Computed values

Calculations on Rb2LiInF6 in Fm-3m with DFT-PBEsol yield a theoretical largest gap near EF of 5.503 eV and a theoretical HOMO-LUMO energy gap ΔEHL of 5.503 eV. With r2SCAN+D3(BJ)+SOC, we obtain for In_Sn in IrSn2 in Fm-3m (1 of 16 replaced) a DOS near EF (about ±0.4 eV) of 0.397 states/eV per atom. With DFT-HSE06, we obtain for CaCuSn (10-10) in P-62m (19.1 Å thick layer) a DOS near EF (about ±0.2 eV) of 0.383 states/eV per atom. With DFT-r2SCAN, we obtain for TlIn4I5 (100) in Immm (9.6 Å thick layer) an electron affinity χ of 2.74 eV.